| crystal | symmetry | case | method | remark | result |
|---|---|---|---|---|---|
| Li4SeO5 | No. 15 | Cu atom occupying a Li lattice site (Cu_Li), at (0.11, 0.17, 0.44), Wyckoff 8f | hybrid DFT (HSE06) | - | transition level above valence band (+2/+1) 0.35 eV; transition level below conduction band (+2/+1) 4.46 eV; transition level above valence band (+1/0) 2.71 eV; transition level below conduction band (+1/0) 2.09 eV; transition level above valence band (0/-2) 4.44 eV; transition level below conduction band (0/-2) 0.36 eV |
| Ca5Si2N6 | No. 12 | N interstitial (N_i) | r²SCAN with HSE06 band edges | further charges may be stable | transition level above valence band (-1/-3) 2.16 eV; transition level below conduction band (-1/-3) 1.56 eV |
| Sr2GeO4 | Fddd | interstitial O | hybrid DFT (HSE06) | - | transition level above valence band (-1/-2) 3.78 eV; transition level below conduction band (-1/-2) 1.46 eV |
| ZnTaO3F | P-1 | Co on Zn's site | hybrid DFT (HSE06) | - | transition level above valence band (-1/-2) 5.94 eV; transition level below conduction band (-1/-2) 0.03 eV |